Q: What does r²SCAN give for an O atom (bonded to 2 Ga and 2 Zn; to 1 Ga and 3 Zn without the defect; 2.21 Å from the defect) at an O vacancy (charge +2; the missing O was bonded to 1 In, 1 Ga and 1 Zn; nearest metals In at 1.8 Å, Zn at 2.1 Å, Ga at 2.5 Å, Zn at 2.8 Å and Zn at 3.1 Å) in reduced-density amorphous InGaZnO$_{4}$ (ρ = 5.24 g cm⁻³) (remark: not checked against measurements; a learned potential made the glass; includes a lasting rearrangement of the glass; without the cell's charged background, about 0.2 eV higher per unit of positive charge; with the core hole its sign may differ)?
A: The O 1s XPS binding energy shift (initial-state approximation) referenced to the mean of all O sites in the defect-free film is 0.76 eV and the initial-state contribution to the O 1s binding energy shift, referenced to the same atom with no defect present is 0.84 eV.